First-principles data

According to HSE06, Sr on Sc's site in ScAl7N8 (Cm) (an ordered alloy) (remark: not checked against measurements) has a ZPL of the conduction-band-to-defect transition (initial charge state 0) of 3.71 eV, a structural relaxation energy after a defect of charge 0 captures an electron of 0.83 eV, a mean phonon energy ħω for electron capture at q = 0 of 71 meV, a lower limit of the Huang-Rhys parameter for electron capture at q = 0 of 11.8, a classical barrier for nonradiative electron capture in the 0 charge state of 2.47 eV and a peak emission energy Eem for electron capture at charge 0 (if radiative) of 2.87 eV.

According to DD-RSH-CAM, Ni on Ge's site in rutile GeO2 (P42/mnm) (remark: this method missed its lab check on levels) has a zero-phonon transition energy for hole capture by the q = -2 defect of 2.83 eV, a lattice relaxation energy for hole capture by the -2 charge state of 0.90 eV, a mean phonon energy Eph for capture of a hole by the -2 charge state of 90 meV, a lower-bound Huang-Rhys factor for capture of a hole by the defect with charge -2 of 10.0, a classical barrier for nonradiative hole capture in charge state -2 of 1.04 eV and a free-to-bound emission peak (radiative hole capture, initial q = -2) of 1.93 eV.

According to HSE06, a substitutional Rh impurity at the Zn site (RhZn) in MgZnO₂ (No. 26) (alloy with an ordered atomic arrangement) has a zero-phonon transition energy for hole capture by the q = 0 defect of 2.05 eV, a lattice relaxation energy for hole capture by the 0 charge state of 1.37 eV, a mean phonon energy Eph for capture of a hole by the 0 charge state of 51 meV, a lower-bound Huang-Rhys factor for capture of a hole by the defect with charge 0 of 26.6 and a classical barrier for nonradiative hole capture in charge state 0 of 0.09 eV.

According to DD-RSH-CAM, a substitutional Pt impurity at the Hf site (PtHf) in HfZrO₄ (No. 65) (remark: a charge may not be stable) has a zero-phonon transition energy for hole capture by the q = -1 defect of 3.81 eV, a lattice relaxation energy for hole capture by the -1 charge state of 1.84 eV, a mean phonon energy Eph for capture of a hole by the -1 charge state of 59 meV, a lower-bound Huang-Rhys factor for capture of a hole by the defect with charge -1 of 30.9, a classical barrier for nonradiative hole capture in charge state -1 of 0.53 eV and a free-to-bound emission peak (radiative hole capture, initial q = -1) of 1.98 eV.

According to DD-RSH-CAM, Hf on Ge's site in Ge4SeS3 (P-1) (an ordered alloy, on the 2i site with 3 S neighbours at a mean 2.44 Å) (remark: a less sure level) has a zero-phonon transition energy for hole capture by the q = +1 defect of 0.85 eV, a lattice relaxation energy for hole capture by the +1 charge state of 0.19 eV, a mean phonon energy Eph for capture of a hole by the +1 charge state of 28 meV, a lower-bound Huang-Rhys factor for capture of a hole by the defect with charge +1 of 7.0, a classical barrier for nonradiative hole capture in charge state +1 of 0.57 eV and a free-to-bound emission peak (radiative hole capture, initial q = +1) of 0.66 eV.

At the HSE06 level, a substitutional Sb impurity at the Ga site (SbGa) in Ga₃AlP₄ (No. 215) (alloy with an ordered atomic arrangement) shows a ZPL of the conduction-band-to-defect transition (initial charge state +2) of 1.16 eV, a structural relaxation energy after a defect of charge +2 captures an electron of 0.24 eV, a mean phonon energy ħω for electron capture at q = +2 of 40 meV, a lower limit of the Huang-Rhys parameter for electron capture at q = +2 of 6.1, a classical barrier for nonradiative electron capture in the +2 charge state of 0.87 eV and a peak emission energy Eem for electron capture at charge +2 (if radiative) of 0.92 eV.

According to DD-RSH-CAM, a substitutional Cr impurity at the Zn site (CrZn) in MgZnSe₂ (No. 115) (alloy with an ordered atomic arrangement) (remark: this method missed its lab check on levels) has a ZPL of the conduction-band-to-defect transition (initial charge state +1) of 3.10 eV, a structural relaxation energy after a defect of charge +1 captures an electron of 0.50 eV, a mean phonon energy ħω for electron capture at q = +1 of 29 meV, a lower limit of the Huang-Rhys parameter for electron capture at q = +1 of 17.2, a classical barrier for nonradiative electron capture in the +1 charge state of 3.39 eV and a peak emission energy Eem for electron capture at charge +1 (if radiative) of 2.60 eV.

According to HSE06, Pd on B's site in Al7BN8 (Cm) (an ordered alloy) has a zero-phonon transition energy for hole capture by the q = -2 defect of 2.76 eV, a lattice relaxation energy for hole capture by the -2 charge state of 0.66 eV, a mean phonon energy Eph for capture of a hole by the -2 charge state of 71 meV, a lower-bound Huang-Rhys factor for capture of a hole by the defect with charge -2 of 9.3, a classical barrier for nonradiative hole capture in charge state -2 of 1.67 eV and a free-to-bound emission peak (radiative hole capture, initial q = -2) of 2.10 eV.

According to r2SCAN with HSE06 band edges + a polaron self-interaction correction, a substitutional B impurity at the Ga site (BGa) in GaAl₇N₈ (No. 8) (alloy with an ordered atomic arrangement) has a ZPL of the conduction-band-to-defect transition (initial charge state +1) of 4.43 eV, a structural relaxation energy after a defect of charge +1 captures an electron of 1.30 eV, a mean phonon energy ħω for electron capture at q = +1 of 58 meV, a lower limit of the Huang-Rhys parameter for electron capture at q = +1 of 22.4, a classical barrier for nonradiative electron capture in the +1 charge state of 1.89 eV and a PL FWHM (300 K, electron capture, initial charge +1) of 0.72 eV.

At the r2SCAN with HSE06 band edges level, a substitutional Sn impurity at the Zn site (SnZn) in Zn₄SeS₃ (No. 215) (alloy with an ordered atomic arrangement) (remark: a charge may not be stable) shows a zero-phonon transition energy for hole capture by the q = 0 defect of 1.54 eV, a lattice relaxation energy for hole capture by the 0 charge state of 0.59 eV, a mean phonon energy Eph for capture of a hole by the 0 charge state of 26 meV, a lower-bound Huang-Rhys factor for capture of a hole by the defect with charge 0 of 22.6, a classical barrier for nonradiative hole capture in charge state 0 of 0.38 eV and a FWHM at 300 K of the luminescence from hole capture by a centre of charge 0 of 0.43 eV.